RuAl in Pm-3m, free-standing 0.82 nm diameter [100] nanowire, 12 atoms per repeat, as Al6Ru6, 300 K, current along the wire | PBEsol on rescaled r2SCAN geometries (remark: not checked against measurements; functionals differ widely on its moments) | ballistic conductance (Fermi level shifted by -0.2 eV) 9.71 G₀ | ballistic conductance (Fermi level shifted by -0.1 eV) 8.55 G₀ | ballistic conductance (Fermi level shifted by +0.1 eV) 8.86 G₀ | ballistic conductance (Fermi level shifted by +0.2 eV) 8.05 G₀
osmium (Os) in P6_3/mmc, free-standing [10-10] NW (diameter 1.65 nm), 72 atoms per repeat, 300 K, current along the wire | PBEsol on rescaled r2SCAN geometries (remark: not checked against measurements; the k-mesh may miscount a channel) | ballistic conductance 12.7 G₀ | ballistic conductance per cross-sectional area 0.465 ×10¹⁵ S/m² | ratio to the bulk's ballistic conductance per area 0.409 | ratio to the bulk's conductivity (at the same constant relaxation time) 0.0965
niobium disilicide (NbSi2) in P6_222, free-standing [0001] NW (diameter 0.65 nm), 15 atoms per repeat, as Nb5Si10, 300 K, current along the wire | r2SCAN (remark: not checked against measurements; partly reconstructed from the ideal cut) | ballistic conductance (Fermi level shifted by -0.2 eV) 2.85 G₀ | ballistic conductance (Fermi level shifted by -0.1 eV) 2.87 G₀ | ballistic conductance (Fermi level shifted by +0.1 eV) 2.80 G₀ | ballistic conductance (Fermi level shifted by +0.2 eV) 2.46 G₀
iridium (Ir) in Fm-3m, free-standing [110] NW (diameter 0.82 nm), 10 atoms per repeat, 300 K, current along the wire | PBEsol on rescaled r2SCAN geometries (remark: not checked against measurements; functionals differ widely on its moments) | ballistic conductance 12.9 G₀ | ballistic conductance per cross-sectional area 1.92 ×10¹⁵ S/m² | ratio to the bulk's ballistic conductance per area 0.939 | ratio to the bulk's conductivity (at the same constant relaxation time) 0.391
platinum monosilicide (PtSi) in Pnma, free-standing [010] NW (diameter 1.03 nm), 20 atoms per repeat, as Pt10Si10, 300 K, current along the wire | r2SCAN (remark: not checked against measurements) | ballistic conductance 6.11 G₀ | ballistic conductance per cross-sectional area 0.566 ×10¹⁵ S/m² | ratio to the bulk's ballistic conductance per area 1.32 | ratio to the bulk's conductivity (at the same constant relaxation time) 0.868
cobalt disilicide (CoSi2) in Fm-3m, free-standing [110] NW (diameter 0.62 nm), 9 atoms per repeat, as Co3Si6, 300 K, current along the wire | PBEsol on rescaled r2SCAN geometries (remark: not checked against measurements; functionals differ widely on its moments; the k-mesh may miscount a channel) | ballistic conductance (Fermi level shifted by -0.2 eV) 2.69 G₀ | ballistic conductance (Fermi level shifted by -0.1 eV) 3.08 G₀ | ballistic conductance (Fermi level shifted by +0.1 eV) 3.84 G₀ | ballistic conductance (Fermi level shifted by +0.2 eV) 3.38 G₀
nickel disilicide (NiSi2) in Fm-3m, free-standing [110] NW (diameter 1.97 nm), 89 atoms per repeat, as Ni30Si59, 300 K, current along the wire | PBEsol on rescaled r2SCAN geometries (remark: not checked against measurements; the k-mesh may miscount a channel) | ballistic conductance 19.4 G₀ | ballistic conductance per cross-sectional area 0.493 ×10¹⁵ S/m² | ratio to the bulk's ballistic conductance per area 0.844 | ratio to the bulk's conductivity (at the same constant relaxation time) 0.664
rhodium monosilicide (RhSi) in P2_13, free-standing [100] NW (diameter 0.46 nm), 6 atoms per repeat, as Rh3Si3, 300 K, current along the wire | RPBE on rescaled r2SCAN geometries (remark: not checked against measurements; partly reconstructed from the ideal cut) | ballistic conductance (Fermi level shifted by -0.2 eV) 2.80 G₀ | ballistic conductance (Fermi level shifted by -0.1 eV) 2.98 G₀ | ballistic conductance (Fermi level shifted by +0.1 eV) 3.03 G₀ | ballistic conductance (Fermi level shifted by +0.2 eV) 3.86 G₀